- Ba$_4$MgCdBi$_4$ (Cm): RS-DDH calculated electronic band gap 0.59 eV
- GeSn$_8$C (R3m): HSE06 calculated electronic band gap 0.00 eV